L12 MnPt3 was studied in WC, where its electronic density of states near the Fermi level (within about 0.2 eV) equals 0.828 states/eV per atom, its electron spin polarization in an energy window around E_F equals 28.34 % and its largest atomic spin magnetic moment equals 3.607 μB. In experiments on it, the ordered moment is 3.6 μB (for Mn).
Within revPBE, CsCl-type MgY is found to have an electronic density of states near the Fermi level (within about 0.2 eV) of 1.275 states/eV per atom and an average Fermi velocity of 3.104 10⁵ m/s.
Within GFN1-xTB (tight binding), SiC (space group Pmm2) (-1.2% biaxial strain in the (010) plane) is found to have an electronic density of states near the Fermi level (within about 0.2 eV) of 0.220 states/eV per atom, a strain energy of 3.478 meV per atom and a mean biaxial stress (tension positive) of -4.177 GPa.
Within PBE+D3(BJ), NbWMoS6 (space group Cm) (+3% biaxial strain in the (010) plane, other dimensions held) is found to have an electronic density of states near the Fermi level (within about 0.2 eV) of 0.329 states/eV per atom, a strain energy of 12.93 meV per atom and a mean biaxial stress (tension positive) of 3.922 GPa.